Simulation summary

Compound & Space group & Theory & Result \\
\hline
YHAt2 & P6_3/mmc, No. 194 & r2SCAN+rVV10 & m*_DOS (electrons) 3.5 mₑ; 300 K effective density of conduction-band states NC 1.6e+20 cm⁻³; energy separation between the two lowest conduction bands 0.45 eV; effective mass of a hole (m*h) 0.92 mₑ; density-of-states mass md* for holes 1.6 mₑ; effective density of states at the valence band edge at room temperature 5.1e+19 cm⁻³ \\
Sn4In5Sr2 & C2/m, No. 12 & DFT (r2SCAN) & interband contribution to ε2 at 3 eV 13; interband contribution to ε2 at 5 eV 3.5 \\